Computed values

Task: estimate the PBEsol, for the best-conducting or the mean polarisation result for Ir2 K1 P2 in No. 139 (wavelength: 633, thickness: 10).
Answer: first plasmon energy E_p (best-conducting or mean polarisation) 0.95 eV

Q: What does r²SCAN, for the best-conducting or the mean polarisation give for CsCl-type LiHg in Pm-3m?
A: The first plasmon energy E_p (best-conducting or mean polarisation) is 5.92 eV.

Q: What does r²SCAN, for the best-conducting or the mean polarisation give for Ca3 Sb1 Tl5 in No. 193?
A: The first plasmon energy E_p (best-conducting or mean polarisation) is 10.93 eV.

Task: estimate the r²SCAN, for the best-conducting or the mean polarisation result for zirconium(I) chloride (ZrCl) in No. 164.
Answer: first plasmon energy E_p (best-conducting or mean polarisation) 5.88 eV

Q: What does r²SCAN+rVV10, for the best-conducting or the mean polarisation give for Hg1 S2 Ta1 in No. 26 (wavelength: 1200, thickness: 10)?
A: The first plasmon energy E_p (best-conducting or mean polarisation) is 2.07 eV.

Q: What does PBEsol, for the best-conducting or the mean polarisation give for P1 Pd6 Si1 Zn2 in No. 99 (wavelength: 532, thickness: 10)?
A: The first plasmon energy E_p (best-conducting or mean polarisation) is 17.26 eV.

Q: What does r²SCAN, for the best-conducting or the mean polarisation give for Ba1 Pt1 in No. 194?
A: The first plasmon energy E_p (best-conducting or mean polarisation) is 7.66 eV.

Task: estimate the r²SCAN+rVV10, for the best-conducting or the mean polarisation result for SrIn3 in I4/mcm.
Answer: first plasmon energy E_p (best-conducting or mean polarisation) 11.51 eV

Q: What does r²SCAN, for the best-conducting or the mean polarisation give for ThCoIn5 in P4/mmm?
A: The first plasmon energy E_p (best-conducting or mean polarisation) is 12.95 eV.

Task: estimate the r²SCAN, for the best-conducting or the mean polarisation result for Mg1 Pt1 in No. 123 (wavelength: 633, thickness: 10).
Answer: first plasmon energy E_p (best-conducting or mean polarisation) 16.02 eV

Task: estimate the PBEsol, for the best-conducting or the mean polarisation result for Ca1 Pt2 Si2 in No. 139 (wavelength: 633, thickness: 10).
Answer: first plasmon energy E_p (best-conducting or mean polarisation) 18.06 eV

Task: estimate the r²SCAN+D4, for the best-conducting or the mean polarisation result for Bi2Ti2PoS4 in P-6m2 (remark: above a zero of ε1 at 1.87 eV that is too damped to count).
Answer: first plasmon energy E_p (best-conducting or mean polarisation) 8.14 eV

Q: What does r²SCAN, for the best-conducting or the mean polarisation give for Hf2 N4 Ta1 in No. 139?
A: The first plasmon energy E_p (best-conducting or mean polarisation) is 1.68 eV.

Q: What does r²SCAN, for the best-conducting or the mean polarisation give for Pt1 Sr2 in No. 62?
A: The first plasmon energy E_p (best-conducting or mean polarisation) is 7.78 eV.

Q: What does r²SCAN, for the best-conducting or the mean polarisation give for Li6NiZn2Ge3 in Imm2?
A: The first plasmon energy E_p (best-conducting or mean polarisation) is 1.72 eV.

Q: What does r²SCAN+rVV10, for the best-conducting or the mean polarisation give for CsRe2P2 in I4/mmm?
A: The first plasmon energy E_p (best-conducting or mean polarisation) is 10.27 eV.